Computed values

Ag₁₅Nb₂V₃S₂₀ [P4̄2m, no. 111]; r2SCAN+rVV10; G-modulus 9.9 GPa; modulus of elasticity in tension 26.6 GPa; Poisson's coefficient ν 0.34; density 4.10 g/cm3; bulk modulus (K) 26.9 GPa; universal elastic anisotropy (AU) 2.5
HfNb2Ge [Cmcm]; DFT (r2SCAN); G-modulus 63.7 GPa; modulus of elasticity in tension 169 GPa; Poisson's coefficient ν 0.33; density 9.95 g/cm3; bulk modulus (K) 160 GPa; universal elastic anisotropy (AU) 1.8
Sr₄RhO₆ [R3̄c, no. 167]; DFT (r2SCAN); G-modulus 55.1 GPa; modulus of elasticity in tension 141 GPa; Poisson's coefficient ν 0.28; density 5.64 g/cm3; bulk modulus (K) 104 GPa; universal elastic anisotropy (AU) 0.21
Rh5AgGa4 [P4/mmm]; DFT (r2SCAN); G-modulus 80.4 GPa; modulus of elasticity in tension 212 GPa; Poisson's coefficient ν 0.32; density 10.7 g/cm3; bulk modulus (K) 192 GPa; universal elastic anisotropy (AU) 0.05